DFT results

the reaction of Ti(N(CH3)2)4 with SiH2Cl2 in the gas phase to give TiH(N(CH3)2)3 and SiHCl2N(CH3)2 was studied in PBE0-D3(BJ)//ωB97X-D3(BJ) (remark: not checked against measurements), where its reaction enthalpy at 298 K equals 21.7 kJ/mol.
a •N≡Si2Ga dangling bond with an added F, near the interface of Si3N4 on polar-face Al0.25Ga0.75N (1.1 Å deep in a-Si3N4 beyond interface no. 1 (metal-polar Al0.25Ga0.75N(0001))) was studied in HSE06 (remark: one site in one model; the passivant doesn't stay bonded at the defect; the defect moves or rebonds away from this site), where its net spin moment (charge state -1) equals 1 μB, its length of the F atom's shortest bond, to Al (charge state -1) equals 1.885 Å, its intrinsic atomic orbital (IAO) charge of the F atom (charge state -1) equals -0.49 e and its largest Hirshfeld spin of one atom, on N (charge state -1) equals 0.64 μB.